GeIrTa in F-43m, -1% biaxial strain in the (110) plane / PBEsol / static dielectric constant: 25.5
InSbF6 in C2/m / r²SCAN / static dielectric constant: 9.6
MgHfO<sub>3</sub> (magnesium hafnate) in R-3, on the lattice of CdHfO3 / r2SCAN+D3(BJ) / static dielectric constant: 23.7
LiIrSe2 in P-3m1 / LDA (remark: doubtful) / static dielectric constant: 20.9